crystal & space group & case & theory & remark & result \\
\hline
Ti5MnIr6 & #10 & hafnium dopant on a titanium site (next to 8 Ir and 4 Ti), 1/10 substitution & r2SCAN & not the ground state & substitution energy 0.13 eV \\
La2PdCu3Sn4 & #21 & - & optB88-vdW & - & density of states within about 0.4 eV of the Fermi level 0.433 states/eV per atom \\
Ca2Zn4Ga3Al & #21 & germanium dopant on a gallium site (5-fold site), 1/9 substitution & HSE06 & - & substitution energy -0.23 eV \\
Sc2CuGa2 & #127 & neutral vacant gallium site, pure-element reservoirs, 30-atom supercell & HSE06 & doubtful: it includes the strain energy of another functional's geometry & formation energy 1.85 eV \\
antiperovskite Sr3SnO & Pm-3m & - & PBEsol & - & bulk modulus 49 GPa \\
CrMnCoSi & F-43m & - & MACE-MPA-0 (machine-learned potential) & - & lowest optical phonon at the zone centre (negative if imaginary) 194.2 cm⁻¹ \\
Mo6Ag(100) & #69 & 7.8 Å thick & optPBE-vdW & - & density of states within about 0.2 eV of the Fermi level 0.927 states/eV per atom \\
Rh4NiAuGa2 & P4/mmm & - & PBEsol+DMFT & - & largest lasting moment of a d shell in the paramagnet 0.378 μB; largest instantaneous moment of a d shell 1.208 μB \\
La4ZnCd2HgSi4 & C2 & - & WC & doubtful: it includes the strain energy of another functional's geometry & energy of mixing from La2ZnCdSi2 and La2CdHgSi2 in the Imm2 structure -0.728 meV/atom \\
IrIn & #12 & - & HSE06 & doubtful: it includes the strain energy of another functional's geometry & formation energy -0.16 eV/atom \\
Sr4AuGa & #123 & - & PBEsol & - & density of states within about 0.2 eV of the Fermi level 0.913 states/eV per atom; shear modulus (Hill average) 13.14 GPa; Young's modulus (Hill average) 33.02 GPa; elastic constant C11 52.53 GPa; elastic constant C12 10.86 GPa; elastic constant C13 13.87 GPa \\
Bi2Sb2Ga2Te9 & #12 & nanosheet, 2 monolayers & LDA & - & electron affinity 5.00 eV \\
bismuth oxyselenide(001) & #15 & 8.6 Å thick & HSE06 & - & calculated band gap 2.67 eV \\
Hf4Zr2S3 & #2 & - & r2SCAN+D3(BJ) & - & calculated band gap 0.00 eV \\
Ba2CuWO6 & #139 & neutral vacant barium site, pure-element reservoirs, 30-atom supercell & MS0 & doubtful: it includes the strain energy of another functional's geometry & formation energy 8.21 eV \\
Hg3Zn5S6Se2 & #156 & aluminum dopant on a mercury site (site 3 of 3), 1/9 substitution & HSE06 & - & calculated widest gap near the Fermi level 0.302 eV; calculated gap between filled and empty levels 0.000 eV \\
TaRhCoZn(110) & #216 & 6.4 Å thick & optPBE-vdW & doubtful: it includes the strain energy of another functional's geometry & surface energy 1.97 J/m2 \\
Zr6PdTe2(10-10) & #189 & 6.7 Å thick & PET-MAD-S 1.6 (machine-learned potential) & - & surface energy 1.37 J/m2 \\
hexagonal gadolinium oxide(0001) & - & 17.5 Å thick & rigid-ion Morse (force field) & - & surface energy 0.55 J/m2 \\
molybdenum monoarsenide(11-20) & #187 & 8.3 Å thick & rMS-RPBEl & - & work function 4.39 eV \\
FeTa2S6 & Cm & - & HSE06+D3 & - & mean distance from Ta to its 6 nearest neighbours 2.420 Å \\
Pt4Cu3(100) & #139 & 5.4 Å thick & HSE06 & - & density of states within about 0.2 eV of the Fermi level 0.532 states/eV per atom \\
NiAuSn3(110) & #14 & 9.2 Å thick & HISS & - & calculated band gap 0.00 eV \\
Nb2WCrC2(110) & #99 & 11.1 Å thick & HISS & - & density of states within about 0.2 eV of the Fermi level 0.337 states/eV per atom \\
Cs2K2SnGeF12 & #5 & - & SevenNet-l3i5 (machine-learned potential) & - & transverse speed of sound in a polycrystal 1.500 km/s; elastic Debye temperature 175.5 K \\
Li2MgCoF6 & R3 & - & HSE06 & - & calculated band gap 5.24 eV \\
Zr2NbIn(110) & #123 & 5.0 Å thick & rMS-RPBEl & - & work function 3.95 eV \\
Cu5Ge & Cmmm & (100) surface, 5.5 Å film & HSE06 & - & work function 4.58 eV \\
TiNb7 & #139 & - & PET-OMAD-S (machine-learned potential) & - & lowest optical phonon at the zone centre (negative if imaginary) 102.3 cm⁻¹ \\
Bi2Si3O9 & #176 & titanium dopant on a bismuth site, 1/4 substitution & vdW-DF-cx & - & calculated gap between filled and empty levels 0.534 eV \\
Ga3S4 & #141 & zinc dopant on a gallium site (4-fold site), 1/12 substitution & r2SCAN & - & density of states within about 0.4 eV of the Fermi level 0.219 states/eV per atom \\
K2CdSnS4(100) & #5 & 7.1 Å thick & mBEEF & - & calculated smallest direct gap 2.454 eV \\